We ran r2SCAN+D3(BJ) on germanium(IV) fluoride (C2/c) (+3% biaxial strain in the (010) plane) and found that its strain energy E_s is 1.756 meV atom⁻¹ and its average in-plane stress (tensile positive) is 0.613 GPa.
We ran r²SCAN on Pb3CdSe4 (P4/mmm) (-1.5% uniaxial strain along [110]) and found that its strain energy E_s is 2.566 meV atom⁻¹ and its uniaxial normal stress (compression negative) is -1.914 GPa.
We ran r²SCAN on Mg2Cd3ZnO6 (P2/m) (-1.5% uniaxial strain along [010], other dimensions held) and found that its strain energy E_s is 2.199 meV atom⁻¹ and its uniaxial normal stress (compression negative) is -3.683 GPa.
When Si6CSn4Ge (P1) (-1.5% biaxial strain in the (010) plane) is calculated with PET-MAD-S 1.6 (machine-learned potential), the strain energy E_s is 5.061 meV atom⁻¹ and the average in-plane stress (tensile positive) is -2.409 GPa.